Simulation summary

monoclinic cesium barium uranium sulfide (Cs3Ba2US6) in C2/m, monoclinic by r2SCAN+rVV10 => bulk modulus B 34 GPa
tetragonal ordered Zr0.5Ti2.5Co2 in P4/mmm, tetragonal by r²SCAN => bulk modulus B 139 GPa
Tl2FeIrO6 in R-3 by HSE => calculated energy gap 0.12 eV
Zr2Ge in P-62m by r²SCAN => volume per atom 20.4 Å3/atom
monoclinic potassium cerium uranium sulfide (K2CeUS4) in P2/m, monoclinic by r2SCAN+rVV10 => average Bader volume per K atom 21.1 Å³, average Bader volume per Ce atom 20.7 Å³, average Bader volume per U atom 21.7 Å³, average Bader volume per S atom 33.8 Å³
C16H15ClN2O2S in P-1 by r2SCAN+rVV10 => conduction-band density-of-states effective mass 9.1 m_0, effective density of states in the conduction band at room temperature 6.9e+20 cm^-3, energy of the next conduction band above the lowest one 0.18 eV, hole effective mass 29 m_0, mdh* 17 m_0, 300 K effective density of valence-band states NV 1.7e+21 cm^-3
Co5ZnGa4 in P4/mmm by r²SCAN => formation energy per atom -0.14 eV per atom
monoclinic hafnium rhodium iridium arsenide (Hf2RhIrAs2) in Pm, monoclinic by r²SCAN => hafnium 5d occupation number per atom 2.9, barycentre of the filled part of the Hf 5d band referenced to the valence band edge Ev -2.68 eV, rhodium 4d occupation number per atom 8.3, barycentre of the filled part of the Rh 4d band referenced to the valence band edge Ev -2.99 eV, iridium 5d occupation number per atom 8.0, barycentre of the filled part of the Ir 5d band referenced to the valence band edge Ev -3.12 eV
orthorhombic LaSi2P6 in Cmc2_1, orthorhombic by r²SCAN => ⟨q_Bader⟩(La) 1.80 e, ⟨q_Bader⟩(Si) 2.08 e, ⟨q_Bader⟩(P) -0.99 e
Mg3Au in P63/mmc by r²SCAN => 5d-projected local density of states at the Fermi level per eV per gold atom 0.024
monoclinic iron cobalt arsenide (Fe3CoAs4) in Pm, monoclinic by r²SCAN => resistivity–mean free path product along the worst axis 98.5 ×10⁻¹⁶ Ω m²
monoclinic lanthanum iridium chloride (La6IrCl11) in C2/m, monoclinic by r2SCAN+rVV10 => formation energy per atom -2.51 eV per atom
monoclinic barium niobium nitride (BaNb2N4) in Cc, monoclinic by r²SCAN => conduction-band density-of-states effective mass 2.8 m_0, effective density of states in the conduction band at room temperature 1.2e+20 cm^-3, energy of the next conduction band above the lowest one 0.00 eV, hole effective mass 3.6 m_0, mdh* 3.7 m_0, 300 K effective density of valence-band states NV 1.8e+20 cm^-3
orthorhombic potassium bismuth selenide (K8Bi2Se) in Immm, orthorhombic by r2SCAN+rVV10 shifted to the HSE06 gap => calculated absorption edge offset above Eg 0.22 eV, optical absorption edge at 10 μm⁻¹ (direct transitions only) 1.97 eV, absorption coefficient at 589 nm from direct transitions 13 per μm, ideal solar cell efficiency η (thickness L = 0.5 μm, direct absorption) 20.1 %
K2YNb5O15 in P4/mbm by r²SCAN => energy offset between the first and second valence bands 0.00 eV
orthorhombic Bi2GeO5 in Cmc2_1, orthorhombic by r2SCAN shifted to the HSE06 gap => refractive index n along [100] at λ = 589 nm 2.19, refractive index nb at 589 nm 2.23, index of refraction for c-polarized light (589 nm) 2.24